First-principles data

[GGA-PBEsol] YSc2AlN4 (space group P2/m): volume = 11.5 Å³ per atom